First-principles data

LiNbO2 (P63/mmc) / GLLB-SC / harmonic mean of the directional hole effective masses: 0.708 mₑ
Hf2ZrTi2S10, atomically thin sheet, uniaxially strained in-plane by +1%, normal to a shortest lattice vector / revPBE / harmonic mean of the directional hole effective masses: 0.213 mₑ
Ga5PAs4 (R3m, rhombohedral), +1.5% (0001) biaxial strain / PBE+D3(BJ) / harmonic mean of the directional hole effective masses: 0.091 mₑ
Sc2In3AlN6 (Pm, monoclinic), under uniaxial strain of +2% in the [100] direction / PBEsol (remark: doubtful) / harmonic mean of the directional hole effective masses: 0.524 mₑ
NaGe3P3 (Pmc2_1, orthorhombic) / PBEsol / harmonic mean of the directional hole effective masses: 0.561 mₑ
Pb3HgS4 (P3m1, trigonal) / PBEsol / harmonic mean of the directional hole effective masses: 0.637 mₑ
Sc5GaN6 (C2/m, monoclinic) / r²SCAN / harmonic mean of the directional hole effective masses: 0.378 mₑ
4H-ZnS (P63mc), -0.75% biaxial strain in the (0001) plane / PBEsol+U / harmonic mean of the directional hole effective masses: 0.435 mₑ [experiment: unstrained ZnS (phase not stated): hole mass 0.59 m_e]